Computed values

formula & space group & method & remark & elastic Debye temperature [K] \\
\hline
orthorhombic LaAuPt$_2$ & Cmcm & PET-MAD-S 1.6 (machine-learned potential) & - & 160.7 \\
monoclinic SnSi$_2$GeSe$_8$ & C2 & HSE06 & - & 185.6 \\
Sc3AlN4 & P-43m & optB86b-vdW & - & 536.3 \\
cubic BaSrCrNbO$_6$ & F$\bar{4}$3m & MACE-MPA-0 (machine-learned potential) & not the ground state & 543.9 \\
tetragonal yttrium tantalate & I4$_1$md & PBEsol & - & 423.7 \\
monoclinic Ti$_6$C$_3$N$_2$ & C2/m & PBEsol & - & 875.3 \\
monoclinic CsMgTlTe$_2$ & C2/m & r²SCAN & - & 115.6 \\
Ca2IrPtSn4 & Amm2 & SevenNet-l3i5 (machine-learned potential) & - & 153.3 \\